Calculated properties

| Formula | Symmetry | Case | Theory | Remark | Result |
|---|---|---|---|---|---|
| Nb10Si7 | P-31m | - | PBEsol | - | heat of formation -0.69 eV atom⁻¹ |
| Ni3GeS4 | Pmm2 | - | r²SCAN | - | heat of formation -0.37 eV atom⁻¹ |
| C6ClI2N3O6 | C2 | - | N12 | doubtful | average electron effective mass 5.52 m_0 |
| CuMgRbTe2 | I-4m2 | +1% uniaxial strain parallel to [110] | OFR2 | - | strain energy 0.230 meV/atom; uniaxial stress σ (positive in tension) 0.264 GPa |
| BaSr3Cd4Bi4S2 | Amm2 | - | AM05 | doubtful | electronic density of states near the Fermi level (within about 0.4 eV) 0.359 states/eV per atom |
| TlMnF3 | Pm-3m | +2% uniaxial strain along [001] | B3PW91 | - | calculated VBM–CBM gap 4.44 eV |
| TiHfBr6 | Fm-3m | - | r²SCAN | not the ground state | electronic density of states near the Fermi level (within about 0.2 eV) 0.649 states/eV per atom; electron spin polarization in an energy window around E_F 100 %; G_Hill 20.19 GPa; E_VRH 50.60 GPa; elastic modulus C11 84.78 GPa; elastic modulus C12 8.86 GPa |
| InScY6N8 | P2/m | +0.8% uniaxial strain parallel to [100] | GW (G0W0@PBEsol) | - | calculated direct band gap 1.123 eV |
| Mn2BaAs2 | I4/mmm | - | MACE-MPA-0 (machine-learned potential) | - | cell volume per atom 20.5 Å3/atom |
| MgTi3Cu4 | R-3m | - | EAM (force field) | - | bulk modulus 108 GPa |
| trirutile Ta2ZnO6 | - | +1.5% biaxial strain in (100), no Poisson relaxation | B3PW91 | - | absorption edge at α = 10 μm⁻¹ 5.089 eV; optical reflectivity at a wavelength of 589 nm 13.88 %; index of refraction at 589 nm 2.188; Im(ñ) at 589 nm 0.000; index of refraction at 193 nm 2.721; Im(ñ) at 193 nm 1.435 |
| TiMgSi2O7 | C2 | - | PBEsol | doubtful | average electron effective mass 4.71 m_0 |